Calculations on Mg substituting for Al at the Al core of a 30° Shockley partial in cubic AlP (F-43m, cubic) (Burgers vector 1/6⟨112⟩, line along ⟨110⟩, glide plane (111), core structure: glide set, with its core atoms paired along the line, one defect per 15.5 Å of line) with r2SCAN (remark: this method missed its lab check in Si; includes the potential of a charged line, which depends on the cell) yield a dislocation binding energy (positive = attractive), EF at 55% of the gap above the VBM, charge +1 at the core and -1 in the bulk of 0.94 eV and a defect–dislocation binding energy for q = -1, positive for attraction of 0.18 eV.

Calculations on interstitial H near the interface of GeO2 on Ge(001) (0.1 Å into the Ge from interface 2, bonded to 1 O at charge +1, bonded to 1 O at charge -1) with HISS (remark: one site in one model; the H stays a proton, with its electrons on the stack's own atoms; the same calculation in HSE06 missed its lab check) yield a +1/-1 CTL with respect to the VBM of Ge of 0.72 eV.

Calculations on the scandium–vacancy complex (Sc_Hf–V_O) in monoclinic HfO2 (P21/c, monoclinic) (charge +2, spin 1/2, on the O site with 3 Hf at a mean 2.08 Å, about C1 symmetry, nucleus: O with 2 Hf at 2.04 to 2.16 Å and 1 Sc at 2.10 Å, 2.53 Å from the atom with the most spin) with DD-PBE0 on HSE06 geometries yield a Fermi contact hyperfine coupling a_iso of ¹⁷O of -20.2 MHz, a ¹⁷O dipolar hyperfine coupling T (A∥ = a_iso + 2T) of -19.3 MHz, a ¹⁷O quadrupolar coupling constant CQ of 1.86 MHz and a net spin within the atom's Voronoi cell of 0.114 electrons.

With HSE06, we obtain for the yttrium–yttrium complex (Y_Hf–Y_Zr) in HfO4Zr (Pc, monoclinic) (polar orthorhombic phase, Hf and Zr in alternate (001) planes, charge -1, spin 1/2, about C1 symmetry, nucleus: O with 2 Hf at 2.05 to 2.28 Å and 1 Zr at 2.18 Å, 2.36 Å from the atom with the most spin) (remark: this charge is never the stable one) a principal component of A(¹⁷O) with the smallest absolute value of 4.34 MHz, an oxygen-17 hyperfine interaction tensor eigenvalue with the middle absolute value of 5.14 MHz, a ¹⁷O principal hyperfine coupling constant (largest in magnitude) of -124 MHz and a core-polarization contribution to the ¹⁷O isotropic hyperfine coupling constant of 36.9 MHz.

Calculations on Ta_S in free-standing monolayer 2H-MoS2 with dielectric-dependent range-separated hybrid r2SCAN yield a favored charge state with the Fermi energy at the gap centre of 1 e, a most positive thermodynamically stable charge of 1 e and a smallest stable q (signed) of -1 e.

Calculations on a Zn atom (bonded to 4 O; 2.31 Å from the defect) at an O vacancy holding two H (charge +2; as one H on metal and a hydroxyl; the missing O was bonded to 4 Zn; nearest metals Zn at 1.9 Å, Zn at 2.0 Å, Zn at 2.4 Å, Zn at 2.7 Å and Zn at 3.5 Å) in a-GaZnO (Ga:Zn = 1:5) with r2SCAN (remark: such values missed their lab check; a learned potential made the glass) yield a nuclear quadrupole coupling constant C_Q of ⁶⁷Zn of 15.1 MHz and an electric-field-gradient (EFG) asymmetry η of 0.53.

Calculations on gaseous In(hfac) (name: (hexafluoroacetylacetonato)indium) with binary-encounter-Bethe (BEB) theory on G0W0 levels//ωB97X-D3(BJ) (remark: not checked against measurements) yield an electron impact energy at maximum σ_ion of 102 eV.

With HSE06 on r2SCAN geometries, we obtain for an O atom (bonded to 1 In and 1 Ga; to 1 In and 2 Ga without the defect; 2.45 Å from the defect) at an O vacancy with two H 4.2 and 7.2 Å away (charge +2; as one H on metal and a hydroxyl; the missing O was bonded to 3 Ga; the metals nearest to the vacant site are Ga at 1.9 Å, Ga at 2.2 Å, Ga at 2.3 Å, Ga at 3.0 Å and Ga at 3.0 Å) in amorphous In-Ga oxide (In:Ga = 1:5) (remark: such values missed their lab check; a learned potential made the glass) an electric quadrupole coupling constant C_Q of the O-17 nucleus of 5.75 MHz.